Calculations on Si4GeSn3 (space group P2) (+1.5% shear strain between [001] and [010]) with LDA (remark: doubtful: so small a gap may close between the k-points) yield a calculated band gap of 0.02 eV. With GW (G0W0 from PBEsol), we obtain for antifluorite lithium telluride (space group #225) (at p = 6 GPa) a calculated band gap of 3.26 eV. With PBE+D3(BJ), we obtain for Ge3S5Se (space group #156) (lattice fixed to that of Sn3S5Se) a calculated band gap of 0.17 eV. With HSE06@PBE, we obtain for GeSiN2O (space group #8) ((001)-plane biaxial strain: +3%) a calculated band gap of 4.97 eV. Calculations on cubic perovskite CsCaBr3 (space group Pm-3m) with PBEsol+D3(BJ) yield a calculated band gap of 4.22 eV. Calculations on a freestanding sheet of ordered Hf0.5Zr0.5Se2 with HSE06 (remark: doubtful: the step to a band edge, which was taken from another method's bands, may not hold here) yield a calculated band gap of 1.06 eV. Calculations on Pt3NiGe2Si2 (space group #6) (+4.5% [010]/[100] shear strain) with WC yield a calculated band gap of 0.00 eV. With r2SCAN, we obtain for D022 titanium trialuminide (space group #139) ((001)-plane biaxial strain: +3%) a calculated band gap of 0.00 eV. When unstrained TiAl3 (phase not stated) is measured, the band gap is 0 eV (metallic, no gap).